First-principles data

HSE06 gives LaAlN2 [P3121, no. 152] (remark: without LO-TO splitting) a highest optical phonon frequency at Γ of 838 1/cm.

Boltzmann equation in the hybrid HSE06 predicts that LaNdO2(O2) [Cm, no. 8] (temperature: 300) has a HSE06 lattice thermal conductivity κ_lat at 300 K, averaged over x, y and z of 8.4 W/(m·K), a HSE06-BTE phonon thermal conductivity at 300 K, minimised over all directions of 6.48 W/(m·K), a highest-to-lowest directional ratio of lattice thermal conductivity κ_l at 300 K obtained by solving the BTE with HSE06 of 1.46, an average fractional linewidth Γ/ω at T = 300 K from the HSE06 phonon BTE of 1.97 % and a coherence fraction κ_C/κ_L at 300 K (HSE06, BTE) of 2.05 %.

r²SCAN+rVV10 predicts that BeAlB [F-43m, no. 216] has a magnetic moment per atom of 0.0 μB per atom.

r2SCAN gives Sr2AuSb [Fm-3m, no. 225] (remark: with spin-orbit coupling) an energy above the convex hull of competing phases of 33 meV atom⁻¹.